[HSE06] rutile tin dioxide (No. 136), F_O–Ga_Sn center, charge +1, spin 1/2, about Cs symmetry, nucleus: Sn with 6 O at 2.02 to 2.21 Å, 2.21 Å from the atom with the most spin: net spin on the atom (in its Voronoi cell) = -0.006 electrons, net s spin on the atom (in its PAW sphere) = -0.003 electrons, net p spin on the atom (in its PAW sphere) = -0.006 electrons, net d spin on the atom (in its PAW sphere) = -0.003 electrons, net f spin on the atom (in its PAW sphere) = 0.001 electrons
[r²SCAN on HSE06 geometries] monoclinic hafnium oxide (No. 14), Al_Hf–Lu_Hf center, charge -1, spin 1/2, about C1 symmetry, nucleus: O with 3 Hf at 2.04 to 2.13 Å, 4.92 Å from the atom with the most spin (remark: this charge is never the stable one): net spin on the atom (in its Voronoi cell) = 0.016 electrons
[DD-PBE0 on HSE06 geometries] wurtzite aluminum nitride, Hf_Al–Ti_Al center, charge 0, spin 1, about C1 symmetry, nucleus: Ti with 4 N at 1.99 to 2.11 Å, part of the defect and with the most spin: net spin on the atom (in its Voronoi cell) = 1.256 electrons
[r²SCAN on HSE06 geometries] diamond-cubic germanium, C_Ge–Va_Ge center, at the measured lattice, charge -2, spin 1, about Cs symmetry, nucleus: Ge with 1 C at 1.99 Å and 3 Ge at 2.48 to 2.51 Å, 1.99 Å from the atom with the most spin, mean of 3 alike: net spin on the atom (in its Voronoi cell) = -0.015 electrons
[r²SCAN on HSE06 geometries] c-boron nitride, C_B–O_N center, charge +1, spin 1/2, about C3v symmetry, nucleus: C with 3 N at 1.44 Å, part of the defect and with the most spin: net spin on the atom (in its Voronoi cell) = 0.693 electrons
[HSE06] alpha-alumina (No. 167), point defect Ru_Al, charge 0, spin 1/2, about C3 symmetry, nucleus: Ru with 6 O at 2.00 to 2.03 Å, part of the defect and with the most spin: net spin on the atom (in its Voronoi cell) = 0.834 electrons, net s spin on the atom (in its PAW sphere) = 0.004 electrons, net p spin on the atom (in its PAW sphere) = 0.005 electrons, net d spin on the atom (in its PAW sphere) = 0.795 electrons, net f spin on the atom (in its PAW sphere) = 0.001 electrons
[DD-PBE0 on HSE06 geometries] A-type lanthanum oxide, point defect Fe_La, charge +1, spin 3, about Cs symmetry, nucleus: La with 7 O at 2.33 to 2.71 Å, 3.38 Å from the atom with the most spin: net spin on the atom (in its Voronoi cell) = 0.000 electrons
[PBEsol on HSE06 geometries] tetragonal SrTiO3 (I4/mcm), Mo on Ti's site, charge 0, spin 1, about C4h symmetry, nucleus: Ti with 6 O at 1.93 to 2.00 Å, 3.93 Å from the atom with the most spin, mean of 4 alike (remark: some of the distortion may be the host's own): net spin on the atom (in its Voronoi cell) = 0.056 electrons
[HSE06] cubic indium oxide, Mo_In–Fᵢ center, charge 0, spin 1, on the In site with 6 O at a mean 2.19 Å, about C1 symmetry, nucleus: Mo with 6 O at 1.96 to 2.17 Å and 1 F at 2.07 Å, part of the defect and with the most spin: net spin on the atom (in its Voronoi cell) = 1.653 electrons, net s spin on the atom (in its PAW sphere) = 0.007 electrons, net p spin on the atom (in its PAW sphere) = 0.001 electrons, net d spin on the atom (in its PAW sphere) = 1.502 electrons, net f spin on the atom (in its PAW sphere) = 0.002 electrons
[r²SCAN on HSE06 geometries] 4H-silicon carbide, Mg_Si–Si_C center, 4H polytype, charge +1, spin 1/2, on the hexagonal site of Si and the quasi-cubic site of C, about Cs symmetry, nucleus: Si with 3 C at 1.86 to 1.89 Å and 1 Si at 2.47 Å, 2.47 Å from the atom with the most spin, mean of 2 alike (remark: this charge is never the stable one): net spin on the atom (in its Voronoi cell) = 0.157 electrons
[r²SCAN on HSE06 geometries] monoclinic zirconia, Ta_Zr–Y_Zr center, charge -1, spin 1/2, about C1 symmetry, nucleus: Y with 7 O at 2.18 to 2.37 Å, part of the defect, 3.34 Å from the atom with the most spin: net spin on the atom (in its Voronoi cell) = 0.001 electrons
[r²SCAN on HSE06 geometries] diamond cubic Si (Fd-3m), S on Si's site next to Sn on Si's site, charge +1, spin 1/2, about C3v symmetry, nucleus: Si with 4 Si at 2.35 to 2.36 Å, 8.12 Å from the atom with the most spin, mean of 3 alike (remark: probably depends on the cell's size): net spin on the atom (in its Voronoi cell) = 0.004 electrons